MACE-MPA-0 (machine-learned potential) run on As2 La1 Ti1 in No. 166 finished: bulk modulus = 83 GPa
PET-OMAD-S (machine-learned potential) run on Se1 Zr1 in No. 129 finished: bulk modulus = 77 GPa
PET-OMAD-S (machine-learned potential) run on Li3Sb in Immm finished: bulk modulus = 33 GPa
MACE-MPA-0+D3(BJ) (machine-learned potential) run on O6 Ru1 Sr1 Te1 in No. 149 finished: bulk modulus = 87 GPa
DFT-LDA run on Bi1 Sn1 Te3 in No. 148 finished: bulk modulus = 29 GPa
optB88-vdW run on Pt2 Rh1 Sc1 in No. 123 finished: bulk modulus = 202 GPa
GGA-PBEsol run on FeB-type LaSi finished: bulk modulus = 74 GPa
GAM run on Pb1 Te3 Zn2 in No. 44 (remark: doubtful: the cell is unstable against strain in DFT) finished: bulk modulus = 28 GPa
PET-OMat-S+D3(BJ) (machine-learned potential) run on Ag1 Cd2 In1 S2 Se2 in No. 42 finished: bulk modulus = 53 GPa
HSE run on Al1 Fe1 Mn1 Mo1 in No. 99 finished: bulk modulus = 235 GPa
GGA-PBEsol run on Au2CdSiS4 in Pmn21 finished: bulk modulus = 38 GPa
MACE-MPA-0 (machine-learned potential) run on TiCrSi4C6 in Pmm2 finished: bulk modulus = 187 GPa
MACE-MPA-0+D3(BJ) (machine-learned potential) run on ordered CdSi0.5Ge0.5N2 in No. 82 finished: bulk modulus = 159 GPa
GGA-PBEsol run on Cs2CaS2 in Ibam finished: bulk modulus = 20 GPa
PET-OMat-S (machine-learned potential) run on Al1 Nb1 V2 in No. 139 finished: bulk modulus = 149 GPa
SevenNet-l3i5 (machine-learned potential) run on In1 Lu1 Zn1 in No. 189 finished: bulk modulus = 66 GPa